DFT results

[DFT-r2SCAN] Al2AgLa3 (P4/mmm): CIELAB lightness L* = 82, CIELAB a* = 2, b* (CIELAB color) = -1, metric chroma C*ab = 2
[DFT-r2SCAN] Pu3ScLi4Se8 (R-3m): ab-plane effective electron mass = 5.0 mₑ, effective mass of electrons along the crystallographic c axis = 28 mₑ